With r²SCAN on HSE06 geometries, we obtain for a Ru interstitial defect in diamond cubic Si (q = +1, S = 1/2, near-D2d symmetry) a summed spin population Σρ(Ru) of 0.53 electrons and a summed spin population Σρ(Si) of 0.47 electrons.